Calculated properties

formula, space group, system, theory, remark, result
InGaSb2, R3m, "Ge substituting for In (site 2 of 2), 1 in 8", GGA-PBEsol, -, "near-Fermi-level density of states (DOS, window half-width ≈ 0.4 eV) 0.132 states/eV per atom"
Ag2PO4, Fddd, -, SOGGA, -, "near-Fermi-level density of states (DOS, window half-width ≈ 0.4 eV) 0.344 states/eV per atom"
PdAu12Ag3, P4/mmm, -, r2SCAN+SOC, -, "near-Fermi-level density of states (DOS, window half-width ≈ 0.4 eV) 0.308 states/eV per atom"
RbF2, I4/mmm, -, HSE, -, "near-Fermi-level density of states (DOS, window half-width ≈ 0.4 eV) 0.808 states/eV per atom"
TiCrCo2, P4/mmm, -, r2SCAN+rVV10, doubtful, "near-Fermi-level density of states (DOS, window half-width ≈ 0.4 eV) 0.416 states/eV per atom; near-EF spin polarization 65.50 %; highest spin moment of any atom 2.427 μB"
Pd2Au3In, Fddd, -, r2SCAN+SOC, -, "near-Fermi-level density of states (DOS, window half-width ≈ 0.4 eV) 0.320 states/eV per atom"
BaMgAu2Ga, I-4m2, "neutral Au vacancy (V_Au), 25-atom cell", HSE, -, "near-Fermi-level density of states (DOS, window half-width ≈ 0.4 eV) 0.452 states/eV per atom"
La2Cu3Ga6, P31m, "neutral Ga vacancy (V_Ga) (3-fold site), 33-atom cell", r²SCAN, -, "near-Fermi-level density of states (DOS, window half-width ≈ 0.4 eV) 0.486 states/eV per atom"
ScZrIrAg, F-43m, "neutral Ir vacancy, 32-atom cell", HSEsol, -, "near-Fermi-level density of states (DOS, window half-width ≈ 0.4 eV) 0.581 states/eV per atom"
Co4Ni2Zn2C, P4/mmm, -, GGA-PBEsol, -, "near-Fermi-level density of states (DOS, window half-width ≈ 0.4 eV) 1.043 states/eV per atom; near-EF spin polarization -53.62 %; highest spin moment of any atom 1.538 μB"
AlGa3N2PSb, Imm2, -, r²SCAN, -, "near-Fermi-level density of states (DOS, window half-width ≈ 0.4 eV) 0.132 states/eV per atom; Ga4N2PSb–Al4N2PSb mixing energy (Amm2 endmembers as reference) 5.260 meV atom⁻¹"
Pu2RuOsB8, Amm2, -, r²SCAN, not the ground state, "near-Fermi-level density of states (DOS, window half-width ≈ 0.4 eV) 0.401 states/eV per atom; near-EF spin polarization 49.78 %; highest spin moment of any atom 4.679 μB; PuOsB4–PuRuB4 mixing energy (Cmmm endmembers as reference) -1.194 meV atom⁻¹"
Sc3Co2Pd, P4/mmm, "neutral Sc-on-Co antisite (Sc_Co), 24-atom cell", HSE, -, "near-Fermi-level density of states (DOS, window half-width ≈ 0.4 eV) 0.350 states/eV per atom; near-EF spin polarization 34.58 %; total spin moment per cell 3.364 μB; highest spin moment of any atom 1.570 μB"
L12 Fe3Ga, -, "Au on the Fe site (Au_Fe), 1 in 24", HSE12, "doubtful: the cells may differ in a second way, such as a distortion that only some of them made, so their differences needn't come from the stated change", "near-Fermi-level density of states (DOS, window half-width ≈ 0.4 eV) 0.299 states/eV per atom; near-EF spin polarization -20.79 %; total spin moment per cell 68.09 μB; highest spin moment of any atom 3.276 μB"
Fe2AlGe, Pm-3m, "neutral He interstitial, 32-atom cell", r2SCAN+rVV10, -, "near-Fermi-level density of states (DOS, window half-width ≈ 0.4 eV) 0.707 states/eV per atom"
Ca5Mg, P-6m2, "neutral Mg-on-Ca antisite (Mg_Ca) (site 2 of 3), 24-atom cell", r²SCAN, -, "near-Fermi-level density of states (DOS, window half-width ≈ 0.4 eV) 1.045 states/eV per atom"
YRh5SnP2, P4/mmm, -, r2SCAN+rVV10, -, "near-Fermi-level density of states (DOS, window half-width ≈ 0.4 eV) 0.382 states/eV per atom"
BaIrPtGa2, P4/nmm, "neutral Ga vacancy (V_Ga) (5-fold site), 30-atom cell", HSEsol, -, "near-Fermi-level density of states (DOS, window half-width ≈ 0.4 eV) 0.405 states/eV per atom"
IrSn2, Fm-3m, "Li on the Sn site (Li_Sn), 1 in 16", HSE, -, "near-Fermi-level density of states (DOS, window half-width ≈ 0.4 eV) 0.411 states/eV per atom"
SrCu2Al3, Cmcm, "Si substituting for Al (7-fold site), 1 in 12", GGA-PBEsol, -, "near-Fermi-level density of states (DOS, window half-width ≈ 0.4 eV) 0.230 states/eV per atom"
β-MoGe2, I4/mmm, -, DFT-LDA, -, "near-Fermi-level density of states (DOS, window half-width ≈ 0.4 eV) 0.244 states/eV per atom"
copper germanium telluride, Cc, "Bi on the Ge site (Bi_Ge), 1 in 6", BLYP, -, "near-Fermi-level density of states (DOS, window half-width ≈ 0.4 eV) 0.315 states/eV per atom"
A15 Mo3Al, Pm-3n, "Pd on the Mo site (Pd_Mo), 1 in 24", r²SCAN, -, "near-Fermi-level density of states (DOS, window half-width ≈ 0.4 eV) 0.517 states/eV per atom"
A15 V3Ir, -, -, vdW-DF, -, "near-Fermi-level density of states (DOS, window half-width ≈ 0.4 eV) 0.828 states/eV per atom"
VRhNi2, P4/mmm, -, r2SCAN+rVV10, -, "near-Fermi-level density of states (DOS, window half-width ≈ 0.4 eV) 0.985 states/eV per atom"
PtV2S6, -, "Sn on the vanadium site (Sn_V) in a sheet, 1 in 6", GGA-PBEsol, -, "near-Fermi-level density of states (DOS, window half-width ≈ 0.4 eV) 0.302 states/eV per atom"
anti-CdI2-type dititanium monoxide, P-3m1, "Au on the Ti site (Au_Ti), 25% Au", GGA-PBEsol, -, "near-Fermi-level density of states (DOS, window half-width ≈ 0.4 eV) 0.650 states/eV per atom"
HfAg3S4, P-43m, -, OFR2, -, "near-Fermi-level density of states (DOS, window half-width ≈ 0.4 eV) 0.703 states/eV per atom"
Sc6GeTe3S2, C2, -, r²SCAN, -, "near-Fermi-level density of states (DOS, window half-width ≈ 0.4 eV) 0.488 states/eV per atom; polycrystalline shear modulus in the Voigt-Reuss-Hill approximation 44.10 GPa; Hill Young's modulus EH 110.3 GPa; Sc6GeS5–Sc6GeTe5 mixing energy (C2/m endmembers as reference) 53.56 meV atom⁻¹; VRH Poisson's ratio 0.250; isotropic aggregate VP 5.181 km/s"
MoPd5, Cmmm, "neutral Mo vacancy (V_Mo), 36-atom cell", GGA-PBEsol, -, "near-Fermi-level density of states (DOS, window half-width ≈ 0.4 eV) 0.987 states/eV per atom"
Pd12In3Sn, P4/mmm, "Ga on the In site (Ga_In) (site 1 of 2), 1 in 6", GGA-PBEsol, -, "near-Fermi-level density of states (DOS, window half-width ≈ 0.4 eV) 0.719 states/eV per atom"
Mg2FeO4, I41/amd, "neutral interstitial N (N_i), 28-atom cell", r²SCAN, -, "near-Fermi-level density of states (DOS, window half-width ≈ 0.4 eV) 0.123 states/eV per atom; near-EF spin polarization 7.84 %; total spin moment per cell 19 μB; highest spin moment of any atom 3.850 μB"